DFT results

BiSr$_{2}$SbO$_{6}$ (No. 148), external pressure of 2 GPa by EV93 → average high-frequency dielectric constant 4.688, zero-frequency electronic refractive index (directional average) 2.165, optical birefringence (extraordinary minus ordinary) -0.090
AgAlSnTe3S (P1) by PBEsol (remark: doubtful) → average high-frequency dielectric constant 11.39, zero-frequency electronic refractive index (directional average) 3.375
Zr$_{2}$PbBaO$_{6}$ (No. 44) by AM05 → average high-frequency dielectric constant 5.415, zero-frequency electronic refractive index (directional average) 2.327
AlSc$_{2}$YO$_{6}$ (No. 146) by r2SCAN → average high-frequency dielectric constant 3.819, zero-frequency electronic refractive index (directional average) 1.954, optical birefringence (extraordinary minus ordinary) -0.056
BiCa$_{2}$K$_{2}$As (No. 99) by PBEsol (remark: doubtful) → average high-frequency dielectric constant 6.612, zero-frequency electronic refractive index (directional average) 2.571
RbKCs$_{2}$Te$_{2}$ (No. 115) by PBEsol → average high-frequency dielectric constant 3.602, zero-frequency electronic refractive index (directional average) 1.898, optical birefringence (extraordinary minus ordinary) 0.000
HfK$_{2}$Cl$_{2}$I$_{4}$ (No. 12), under uniaxial strain of -1.2% in the [001] direction by PBEsol → average high-frequency dielectric constant 4.027, zero-frequency electronic refractive index (directional average) 2.007
InNaCs$_{2}$Br$_{5}$Cl (No. 107) by PBEsol → average high-frequency dielectric constant 3.353, zero-frequency electronic refractive index (directional average) 1.831
CsZnInBr4Cl2 (C2) by PBEsol → average high-frequency dielectric constant 3.203, zero-frequency electronic refractive index (directional average) 1.790
Sr$_{4}$PBiO (No. 107) by PBEsol (remark: doubtful) → average high-frequency dielectric constant 8.652, zero-frequency electronic refractive index (directional average) 2.941
K$_{4}$ICl$_{7}$ (No. 1) by PBEsol → average high-frequency dielectric constant 3.523, zero-frequency electronic refractive index (directional average) 1.877
Al$_{2}$Na$_{2}$SSe$_{3}$ (No. 5), lattice fixed to that of Ag$_{2}$Al$_{2}$SSe$_{3}$ by r2SCAN+D3(BJ)-ATM → average high-frequency dielectric constant 4.130, zero-frequency electronic refractive index (directional average) 2.032